Computed values

Crystal & Space group & Theory & Width of hyperbolic range [eV] & Mean interband ε2 from 800 to 2500 nm \\
\hline
PtAg & P$\bar{6}$m2, #187 & r2SCAN meta-GGA & 0.00 & 19 \\
Ba$_2$PtGaAl$_2$ & P4mm, #99 & r2SCAN meta-GGA & 0.00 & 26 \\
Y$_2$PtIn$_3$ & Pmm2, #25 & r2SCAN meta-GGA & 0.00 & 27 \\
Sc$_2$GeN & R$\bar{3}$m, #166 & r2SCAN meta-GGA & 0.00 & 26 \\
La$_8$Ag$_2$Al & C2/m, #12 & r2SCAN meta-GGA & 0.00 & 51 \\
SmNi2As2 & I4/mmm & r2SCAN meta-GGA & 0.00 & 31 \\
HfPd4Al3 & R-3m & r2SCAN meta-GGA & 0.00 & 23 \\
Mg$_8$RhZn$_2$ & C2/m, #12 & r2SCAN meta-GGA & 0.00 & 42 \\
Y$_4$AsTe$_2$Se & P2/m, #10 & r2SCAN+rVV10 & 0.52 & 16 \\
Ca$_3$Pd$_4$Al$_7$ & C2/m, #12 & r2SCAN meta-GGA & 0.00 & 47 \\
Au$_6$In$_2$Sb & P$\bar{3}$m1, #164 & r2SCAN meta-GGA & 0.00 & 42 \\
Nb$_2$Mo & I4/mmm, #139 & r2SCAN meta-GGA & 0.00 & 36 \\